Simulation summary

a-InGaZnO (In:Ga:Zn = 2:1:1), Zn atom (bonded to 4 O; 3.83 Å from the defect) at interstitial H (charge +1; as a hydroxyl; nearest metals Ga at 2.5 Å, Zn at 2.6 Å, In at 2.7 Å, Zn at 2.8 Å and In at 3.0 Å) by HSE06 on r2SCAN geometries (remark: such values missed their lab check; a learned potential made the glass; includes a lasting rearrangement of the glass) → quadrupole coupling C_Q of ⁶⁷Zn -15.5 MHz
gas-phase reaction tmeda → CH3N(CH3)CHCH2 + HN(CH3)2, tmeda: tetramethylethylenediamine by transition-state theory on r2SCAN-D4//PBE0-D3(BJ) with Lindemann falloff (remark: the same calculation in ωB97M-V missed its lab check on main-group rates) → log10 of the rate constant in s⁻¹ (300 °C, in 100 Pa of N2) -9.3
CH₃C(C)CH₂* → CH₃C(C)CH* + H* on Rh(111) by optB88-vdW//rev-vdW-DF2 (remark: not checked against measurements) → reaction energy (each species adsorbed separately) 0.09 eV
Al3/Ti(0001), most favorable adsorption geometry found, cluster unreacted with the surface by DFT (PBEsol) (remark: the same calculation in r2SCAN+rVV10 missed its lab check; the program warned about an electronic state; the slab's magnetism may be an artefact) → binding energy per atom against isolated adatoms (positive if bound) 0.21 eV, energy to detach one atom as an isolated adatom 0.35 eV, energy per atom relative to the bulk metal -0.32 eV, binding energy per atom against free atoms (positive if bound) 4.13 eV
oxygen interstitial in a-Ga₂O₃, site whose q = 0 relaxed structure is a peroxide, Ga–O distances 1.95 and 2.01 Å to one O and 2.02 and 2.13 Å to its partner, n-type limit with E_F at the CBM, ½O₂ reservoir by HISS (remark: a learned potential made the glass; not checked against measurements, and a related check on crystals missed; a single hole may be bound too weakly; one site in one model) → formation energy (charge -1) -0.07 eV
amorphous form of InGaZnO₄, O atom (bonded to 1 In, 1 Ga and 1 Zn; 3.63 Å from the defect) at interstitial H (charge -1; as a hydroxyl; nearest metals Zn at 2.5 Å, Ga at 2.6 Å, Ga at 2.6 Å, Zn at 2.7 Å and In at 3.0 Å) by HSE06 on r2SCAN geometries (remark: such values missed their lab check; a learned potential made the glass; it may ionize in a larger cell; metals trap two of the electrons, and in HSE06 such forms are almost never as stable as charge +1; includes a lasting rearrangement of the glass) → quadrupole coupling C_Q of ¹⁷O 5.80 MHz
2H-WS2 (space group P63/mmc), interstitial Cl by r2SCAN+rVV10 with HSE06 band edges (remark: a lower state may be missing) → transition level above valence band (+1/-1) 0.41 eV, transition level below conduction band (+1/-1) 1.17 eV
clean W(110), surface W atom (bonded to 10 W, and to Cl and Hf of the adsorbate; 0.1 Å above the adsorbate-free surface's top heavy atom; one of 3 alike) beside intact adsorbed HfCl4, areal coverage of 0.88 per square nanometer by r2SCAN ΔSCF on r2SCAN+rVV10 geometries (remark: its lab check passed, but had no case like this) → core-level W 4f7/2 binding energy (from the Fermi level, calibrated to one measured line) 31.32 eV, core-level W 4f7/2 binding-energy shift (relative to the substrate's own line) -0.07 eV, initial-state part of the W 4f7/2 shift (relative to the substrate's own line) 0.09 eV, final-state (screening) part of the W 4f7/2 shift (relative to the substrate's own line) -0.16 eV